Calculated properties

At the PBEsol on HSE06 geometries level, the Nb–Cl complex (Nb_Zr–Cl_O) in m-ZrO2 (charge +1, spin 1/2, on the O site with 3 Zr at a mean 2.09 Å, about C1 symmetry, nucleus: Nb with 6 O at 2.03 to 2.20 Å and 1 Cl at 2.37 Å, part of the defect and with the most spin) shows a net spin on the atom (in its Voronoi cell) of 0.629 electrons. According to rev-vdW-DF2, the band of the antisymmetric Mo-C stretch of C bonded to Mo and O (the lower in wavenumber of 2 such; 2 modes per cell) at the reacting site after the step Mo(CO)6 → Mo(CO)5* + CO on hydroxyl-terminated monoclinic HfO2(-111) with 2.3 terminal and 2.3 bridged OH per nm² (cell covering 1.3 square nanometres) (remark: such values missed their lab check in r2SCAN+rVV10; the product may have lower forms) has a harmonic wavenumber (intensity-weighted mean) of 362 cm-1. According to DD-r2SCAN, interstitial Ta (Ta_i) in β-Si3N4 (net spin moment: 2 μB for charge +1, 1 μB for charge 0) has a mass-weighted displacement ΔQ between the charge states (+1/0) of 1.07 amu^½ Å and a largest displacement of an atom between the charge states (+1/0) of 0.07 Å. According to HSE06+rVV10 on r2SCAN+rVV10 geometries, an isolated In atom on suspended defect-free single-layer 2H-WSe2, strained 4% biaxially in tension (remark: the same calculation in r2SCAN+rVV10 missed its lab check) has a binding energy (at its deepest site, against the free atom, positive if bound) of 1.50 eV and an energy relative to the free atom (at the transition state for passing through) of 1.97 eV. According to PBEsol ΔSCF on r2SCAN+rVV10 geometries, a surface Al atom (bonded to 3 O, and to Br of the adsorbate; 0.1 Å below the adsorbate-free surface's top heavy atom) beside reacted HBr (split into Br (on Al) and H (on O)) on clean amorphous Al2O3 surface (at a coverage of 0.90/nm²) (remark: its lab check passed, but had no case like this; one small patch, and a learned potential made the glass; its calibration, in a metal, may not carry over; other products may be lower) has a core-level Al 2p3/2 binding energy (from the vacuum level of the adsorbate-free surface, calibrated to one measured line) of 79.71 eV. At the HSE06 level, Ag on Si's site in alpha-quartz SiO2 (P3221) (net spin 1 μB at charge -2 and 0 μB at charge -3, in a metastable form at charge -3) (remark: an unsure charge correction; the carrier changes its orbital on the way; one vibration describes it poorly; such barriers missed their lab check, and real ones can be far lower) shows a classical capture barrier from the configuration-coordinate curves (electron capture at charge -2) of 0.01 eV and a Marcus capture barrier (electron capture at charge -2) of 0.00 eV. According to transition-state theory with Eckart tunneling on PBE0-D3(BJ)//ωB97X-D3(BJ), the gas-phase reaction of the iridium amidinate complex Ir(Me-amd)(CO)2 with atomic hydrogen to form Ir(CH3NC(CH3)NCH2)(CO)2 and H2 (Me-amd: N,N'-dimethylacetamidinate) (remark: not checked against measurements) has a log10 of the rate constant in cm³ molecule⁻¹ s⁻¹ (100 °C, high-pressure limit) of -11.0, a log10 of the rate constant in cm³ molecule⁻¹ s⁻¹ (200 °C, high-pressure limit) of -10.9, a log10 of the rate constant in cm³ molecule⁻¹ s⁻¹ (300 °C, high-pressure limit) of -10.8 and a log10 of the rate constant in cm³ molecule⁻¹ s⁻¹ (400 °C, high-pressure limit) of -10.7. According to PBEsol on r2SCAN+rVV10 geometries, a short-circuited W(110)/Hf0.5Zr0.5O2(001)/W(110) capacitor with a polar Pca2_1 film (8 cation planes, ordered alloy, bcc W in-plane strained to the film, abrupt interfaces and one domain, polarization from a cubic fluorite reference pointing toward the top interface, single O atom inserted between cation planes 7 and 8 from the bottom, one per 79 Å², neutral) (remark: not checked against measurements) has a formation energy of the added O (relative to O2 at 0 K, uncorrected) of -2.37 eV. According to r2SCAN, Mg diffusion via vacancies in hexagonal Re (P6_3/mmc, hexagonal) (on the Re sublattice, in a pair with one Re vacancy) has a Bader charge of Mg (in the lowest state) of 1.57 e, a magnetic moment of Mg (in the lowest state) of 0 μB, a relaxation volume (in the lowest state) of -2.9 Å³ and a shortest Mg-Re distance (in the lowest state) of 2.73 Å. According to HSE06, the Mg–Li complex (Mg_Al–Li_Al) in AlN (charge 0, spin 3/2, about Cs symmetry, nucleus: Al with 4 N at 1.87 to 1.89 Å, 5.0 Å from the atom with the most spin, mean of 2 alike) (remark: the isotropic part lacks core polarization) has an isotropic ²⁷Al hyperfine coupling a of -9.25 MHz and an axial ²⁷Al hyperfine coupling b (A∥ = a + 2b) of 0.39 MHz. According to ωB97M-V/SMD//B3LYP-D4 with 12 explicit outer waters, the monocation [V(C2H6O7P2)(H2O)4]⁺ in water solution (octahedral, triplet, ligand bound by 2 phosphoryl O, protonated at alcohol O and phosphoryl O ×2; ligand, in any protonation state: 1-hydroxyethane-1,1-diphosphonate) has a total intrinsic atomic orbital charge on the outer waters of 0.44 e. At the r2SCAN on HSE06 geometries level, the Te–Al complex (Te_Si–Al_Si) in Si (charge 0, spin 1/2, about C3v symmetry, nucleus: Al with 3 Si at 2.40 Å and 1 Te at 2.69 Å, part of the defect, 4.27 Å from the atom with the most spin) (remark: the cell is far too small for this state; the isotropic part lacks core polarization) shows an isotropic ²⁷Al hyperfine coupling a of 8.63 MHz and an axial ²⁷Al hyperfine coupling b (A∥ = a + 2b) of 1.24 MHz. According to r2SCAN, Sb at the Al position (Sb_Al) in trigonal Ni2Al3 (P-3m1, trigonal) (lowest-energy inequivalent site, rich limits bounded by the elemental phases or spontaneous vacancy formation, competing compounds not considered) (remark: not checked against measurements) has a solution energy (Ni-rich, Sb from bulk Sb) of -0.20 eV and a solution energy (Al-rich, Sb from bulk Sb) of 0.87 eV. At the r2SCAN+rVV10 level, the band of the antisymmetric stretch of H bonded to B and Ru (the higher in wavenumber of 2 such; one mode per cell) at the reacting site after the step BH3 → BH2* + H* on pristine Ru(0001) slab (cell covering 1.0 square nanometres) (remark: not checked against measurements; the product may have lower forms) shows an infrared intensity (per cell, field normal to the surface) of 1.7 km/mol. According to r2SCAN, B on Ga's site next to a vacancy of As in zinc-blende GaAs (F-43m) (charge +3, C3v symmetry, local vibrational mode: the 2nd highest of 2) has an isotope shift of the harmonic wavenumber (¹⁰B in place of ¹¹B at the defect's B) of 17.0 cm-1. According to harmonic transition-state theory on rev-vdW-DF2, the decomposition of surface-bound Zn(C2H5)2Cl to surface-bound Zn(C2H5)2 and chlorine adatom on W(110) (remark: this method missed its lab check on barriers; a bond is so stretched that an adsorbate may be little more than its pieces; no saddle, as the path falls straight to the products) has a log10 of the forward rate constant in s⁻¹ (200 °C) of 12.8, a log10 of the forward rate constant in s⁻¹ (300 °C) of 12.7 and a log10 of the forward rate constant in s⁻¹ (400 °C) of 12.7. According to DD-r2SCAN, the Zn–Sn complex (Zn_Ga–Sn_Ga) in monoclinic InGaZnO4 (P2/m, monoclinic) (ordered cation arrangement, net magnetization 1 μB (q = +1), 0 μB (q = 0)) (remark: from an extrapolated curve; such barriers missed their lab check, and real ones can be far lower) has a Marcus capture barrier (electron capture at charge +1) of 1.00 eV, a classical capture barrier from the configuration-coordinate curves (hole capture at charge 0) of 0.01 eV and a Marcus capture barrier (hole capture at charge 0) of 0.02 eV. According to r2SCAN, a Zn atom (bonded to 4 O; 3.47 Å from the defect) at interstitial H (charge -1; as H on metal; nearest metals In at 1.9 Å, Ga at 1.9 Å, Zn at 2.0 Å, Ga at 3.1 Å and Ga at 3.3 Å) in amorphous mixed oxide of indium, gallium and zinc in the atomic proportions 1:3:2 (remark: such values missed their lab check; a learned potential made the glass; usually not the lowest form at this charge) has a quadrupole coupling C_Q of ⁶⁷Zn of -17.6 MHz and a field-gradient asymmetry η of 0.77. At the PBE0-D3(BJ)/SMD//B3LYP-D4 level, the aqueous cleavage of the Si-N bond of Si(CH3)(OH)2-NHSiH3 (a cluster model of SiCN) by water (helped by NH3) (3 further explicit waters, etchant at 1 mol/L, associative path) (remark: this method missed its lab check; in ωB97M-V/SMD it lies below a neighboring minimum, so is no barrier from that side) shows a Gibbs energy of the third transition state relative to the separated reactants (Si-N breaks, 25 °C) of 43.5 kJ/mol. At the HSE06 on r2SCAN geometries level, an O atom (bonded to 1 In, 1 Ga and 2 Zn; to 1 Ga and 2 Zn without the defect; 2.70 Å from the defect) at an O vacancy holding one H (charge +1; as H on metal; the missing O was bonded to 2 In, 1 Ga and 1 Zn; nearest metals In at 2.0 Å, In at 2.1 Å, Ga at 2.7 Å, Zn at 2.9 Å and Zn at 3.0 Å) in amorphous mixed oxide of indium, gallium and zinc in the atomic proportions 3:2:1 (remark: such values missed their lab check; a learned potential made the glass) shows a quadrupole coupling C_Q of ¹⁷O of -3.17 MHz. According to HSE06 on r2SCAN geometries, an In atom (bonded to 5 O at 2.10 to 2.20 Å) in non-crystalline In-Zn oxide of metal composition In:Zn = 1:3 (quenched sample no. 7, free of defects) (remark: such values missed their lab check, which had only other elements; a learned potential made the glass) has a quadrupole coupling C_Q of ¹¹⁵In of -89 MHz. According to HSE06 on r2SCAN geometries, a Zn atom (bonded to 3 O; to 4 O without the defect; 2.55 Å from the defect) at an O vacancy (charge +2; the missing O was bonded to 4 Zn; nearest metals Zn at 2.1 Å, Zn at 2.6 Å, Zn at 2.7 Å, Zn at 2.8 Å and Zn at 3.4 Å) in non-crystalline Ga-Zn oxide of metal composition Ga:Zn = 1:5 (remark: such values missed their lab check; a learned potential made the glass) has a quadrupole coupling C_Q of ⁶⁷Zn of 48.8 MHz. At the r2SCAN level, an In atom (bonded to 6 O at 2.12 to 2.42 Å) in amorphous mixed oxide of indium, gallium and zinc in the atomic proportions 1:4:1 (quenched sample no. 3, free of defects) (remark: such values missed their lab check, which had only other elements; a learned potential made the glass) shows a quadrupole coupling C_Q of ¹¹⁵In of -105 MHz and a field-gradient asymmetry η of 0.66. At the r2SCAN + Landauer transport level, the Σ85 (760)[001] symmetric tilt grain boundary in fcc Rh (remark: this method missed its lab check; a lower structure may exist; may depend on the cell's size; may not be converged) shows a specific resistance of 0.114 fΩ m², a mean electron reflection probability of 20.9 % and a Landauer conductance per area of 1.836 ×10¹⁵ S/m².